Computed values

## gas-phase dissociative electron attachment e⁻ + SiCpCl → SiCl⁻ + Cp
PBE0-D3(BJ)//ωB97X-D3(BJ) results
remark: not checked against measurements
reaction threshold energy from thermochemistry at 0 K: 1.89 eV

## dissociation of an isolated CHF2CF2CH2F molecule into CHF2CFCH2F and F⁻ upon capture of a free electron, parent molecule: 1,1,2,2,3-pentafluoropropane
r2SCAN-D4//ωB97X-D3(BJ) results
remark: not checked against measurements
reaction threshold energy from thermochemistry at 0 K: 1.57 eV

## the gas-phase dissociative ionization e⁻ + C3H6 → allyl + H⁺ + 2 e⁻, parent molecule: propene, allyl: allyl radical
r2SCAN-D4//ωB97X-D3(BJ) results
reaction threshold energy from thermochemistry at 0 K: 17.03 eV

## gas-phase dissociative electron attachment e⁻ + AlH(NHtBu) → AlH + NHtBu⁻
PBE0-D3(BJ)//ωB97X-D3(BJ) results
remark: not checked against measurements
reaction threshold energy from thermochemistry at 0 K: 2.25 eV